First-principles data

[PBEsol on HSE06 geometries] monoclinic HfO2 (space group P21/c), interstitial Ti, charge +1, spin 1/2, about Ci symmetry, nucleus: O with 4 Hf at 2.15 to 2.29 Å, 3.13 Å from the atom with the most spin, mean of 2 alike: isotropic part of the ¹⁷O hyperfine tensor = -10.4 MHz, anisotropic ¹⁷O hyperfine coupling constant b (A∥ = a + 2b) = -3.56 MHz, ¹⁷O NQCC = 0.47 MHz, integrated spin magnetization in the atom's Voronoi volume = 0.033 electrons
[RPBE on r2SCAN geometries] Nb₄N₃ (space group I4/mmm), Ru-on-N substitution, lowest-energy inequivalent site (remark: not checked against measurements): solution energy of Ru relative to bulk Ru and N₂ = 6.44 eV
[r2SCAN-D4//PBE0-D3(BJ)] gas-phase reaction [Sn(OMe)4]2 → 2 Sn(OMe)4 (remark: not checked against measurements): heat of dissociation at 298 K = 150.9 kJ/mol
[DFT-r2SCAN] bixbyite In2O3 (space group Ia-3), P on In's site, charge +2, on the In site with 6 O at 2.13 to 2.23 Å (remark: such values missed their lab check): initial-state ΔEB(O 1s) w.r.t. perfect crystal (avg. of 2 atoms at r = 1.6 Å from defect center, lower-valued of 2 site types at this r) = 1.16 eV, initial-state ΔEB(O 1s) w.r.t. perfect crystal (avg. of 2 atoms at r = 1.6 Å from defect center, higher-valued of 2 site types at this r) = 1.64 eV, O 1s ΔBE (initial state, defective minus perfect crystal, 2-atom average at 2.8 Å from the defect center) = 0.01 eV, O 1s ΔBE (initial state, defective minus perfect crystal, 2-atom average at 4.3 Å from the defect center) = 0.94 eV